First-principles data

Cu_6 cluster on α-cristobalite SiO2(101) functionalized with Cl at 4.9 per nm², lowest-energy structure found, unreacted with the surface by GGA-PBEsol (remark: the same calculation in r2SCAN+rVV10 missed its lab check) → binding energy per atom against isolated adatoms (positive if bound) 2.15 eV, energy per atom relative to the bulk metal 1.76 eV, binding energy per atom against free atoms (positive if bound) 2.31 eV
MoSi2-type Au2Al, r2SCAN lattice parameters and atomic positions by r2SCAN with spin–orbit coupling + Boltzmann transport with a constant relaxation time (remark: the same calculation in r2SCAN missed its lab check on Hall coefficients for a constant mean free path; the lattice has imaginary phonons at 295 K in one or more functionals) → ordinary weak-field Hall coefficient at 295 K (negative if electron-like) (field along a) 0.759 ×10⁻¹⁰ m³/C, ordinary weak-field Hall coefficient at 295 K (negative if electron-like) (field along c) 0.341 ×10⁻¹⁰ m³/C, ordinary weak-field Hall coefficient at 295 K (negative if electron-like) (averaged over directions) 0.620 ×10⁻¹⁰ m³/C
amorphous phase of InGaZnO4 (270 K/ps quench), O atom (of a hydroxyl; neighbours In at 2.12 Å (which has 5 O), Zn at 2.17 Å (5 O), In at 2.37 Å (6 O); H at 0.973 Å; 0.97 Å from the defect) at interstitial H (charge +1; as a hydroxyl; nearest metals Ga at 2.6 Å, Zn at 2.7 Å, In at 2.7 Å, In at 3.0 Å and In at 3.0 Å) by HSE06 on r2SCAN geometries (remark: such values missed their lab check; a learned potential made the glass; includes a lasting rearrangement of the glass) → quadrupole coupling C_Q of ¹⁷O -5.54 MHz, field-gradient asymmetry η 0.57
aqueous [Ti(C2H4NO2)(OH)3(H2O)], distorted octahedral, singlet, ligand bound by 1 O on N and 1 carbonyl O, protonated at amide N; ligand, in any protonation state: acetohydroxamate by ωB97M-V/SMD//B3LYP-D4 with no outer waters → HOMO energy -9.193 eV, LUMO energy (may be a diffuse state) 0.700 eV, continuum solvation energy -141.4 kJ/mol, dipole moment 14.35 D
V_O–2F complex near the interface of a-Al2O3 on a-InGaZnO4, 0.2 Å into the a-InGaZnO4 from interface 1 by HSE (remark: one site in one model; a lower structure may be missing; not checked against measurements) → binding energy (positive if bound) relative to 2 free F atoms (charge +2 before and after) 6.05 eV, binding energy (positive if bound) relative to 2 free F atoms (Fermi level at the VBM of amorphous InGaZnO4) 6.05 eV, binding energy (positive if bound) relative to 2 free F atoms (Fermi level at mid-gap of amorphous InGaZnO4) 6.05 eV, binding energy (positive if bound) relative to 2 free F atoms (Fermi level at the CBM of amorphous InGaZnO4) 8.63 eV
AlCpI2 adsorbed on Al-terminated Al3Ta(110) by RPBE//rev-vdW-DF2 (remark: the same calculation in rev-vdW-DF2 missed its lab check) → adsorption energy (negative if bound) -1.15 eV, formation energy (against Al(s), CH4(g), HI(g) and H2(g)) 3.47 eV
gaseous SnMe3(Me-amd), name: (N,N'-dimethylacetamidinato)trimethyltin by B2GP-PLYP-D3(BJ)//ωB97X-D3(BJ) (remark: not checked against measurements) → vertical ionization energy 7.54 eV, adiabatic ionization energy 7.18 eV
monoclinic HfO2, Rh_{Hf} defect, M_tot = 1 μ_B at q = 0, M_tot = 0 μ_B at q = -1 by HISS → mass-weighted displacement ΔQ between the charge states (0/-1) 1.42 amu^½ Å, largest displacement of an atom between the charge states (0/-1) 0.11 Å